Calculated properties

LiAgHfCl6 [P-31c]
functional: r2SCAN
calculated least direct gap: 3.25 eV
calculated band gap with spin-orbit coupling: 3.16 eV

NaLiLa$_2$Ti$_4$O$_{12}$ [P1]
functional: HSE06
calculated least direct gap: 3.85 eV
calculated band gap with spin-orbit coupling: 3.85 eV

sodium neodymium yttrium sulfide (Na$_3$Nd$_2$YS$_6$) [C2/m]
functional: HSE06
remark: 4f levels left out
calculated least direct gap: 3.41 eV

RbNa$_2$Fe$_3$(P$_2$O$_7$)$_2$Cl [C2/c]
functional: HSE06
calculated least direct gap: 4.20 eV

lithium mercury tin fluoride (Li$_2$HgSnF$_8$) [Cmmm]
functional: r2SCAN
calculated least direct gap: 4.08 eV
calculated band gap with spin-orbit coupling: 3.40 eV

Si$_3$CCl$_8$ [P$\bar{1}$]
functional: HSE06
calculated least direct gap: 5.88 eV
calculated band gap with spin-orbit coupling: 5.81 eV

Cs$_2$ZrGe$_3$O$_9$ [P6$_3$/m]
functional: HSE06
calculated least direct gap: 5.81 eV
calculated band gap with spin-orbit coupling: 5.65 eV

C12H7Cl2NO6 [Pc]
functional: HSE06
calculated least direct gap: 2.27 eV
calculated band gap with spin-orbit coupling: 2.27 eV

IrSn3S [C2/c]
functional: HSE06
calculated least direct gap: 0.48 eV
calculated band gap with spin-orbit coupling: 0.52 eV
calculated least direct gap with spin-orbit coupling: 0.57 eV

Li3NdY2Se6 [C2/m]
functional: HSE06
remark: 4f levels left out
calculated least direct gap: 2.86 eV

CaZnAs [C2/m]
functional: HSE06
calculated least direct gap: 1.20 eV
calculated band gap with spin-orbit coupling: 0.77 eV

silver palladium gold fluoride (AgPdAuF$_6$) [P4$_2$nm]
functional: HSE06
calculated least direct gap: 1.23 eV
calculated band gap with spin-orbit coupling: 1.05 eV
calculated least direct gap with spin-orbit coupling: 1.07 eV

C$_{14}$H$_{10}$Br$_2$N$_2$ [P2$_1$/c]
functional: HSE06
calculated least direct gap: 3.19 eV
calculated band gap with spin-orbit coupling: 2.95 eV

Li4ZnCl6 [Cc]
functional: HSE06
calculated least direct gap: 6.50 eV
calculated band gap with spin-orbit coupling: 6.47 eV

Cs2Au2P2S6 [C2/m]
functional: r2SCAN+rVV10
calculated least direct gap: 2.04 eV
calculated band gap with spin-orbit coupling: 1.99 eV

rock-salt RbF [Fm-3m]
functional: HSE06
calculated least direct gap: 7.78 eV
calculated band gap with spin-orbit coupling: 7.64 eV
observed: band gap 10.3 eV (NaCl structure)